DFT results

Q: What does G0W0 from r²SCAN give for Ba3Sr4O7 in R-3m (atoms: as cut)?
A: The calculated G₀W₀ gap is 4.69 eV.

Task: estimate the G0W0 from r²SCAN result for BaSr2MgSi2O8 in P-3m1 (atoms: as cut).
Answer: calculated G₀W₀ gap 7.93 eV

Task: estimate the G0W0 from r²SCAN result for AgTaWO6 in Ima2.
Answer: calculated G₀W₀ gap 4.11 eV

Q: What does G0W0 from r²SCAN give for Al2SiTe in P-4m2?
A: The calculated G₀W₀ gap is 1.16 eV.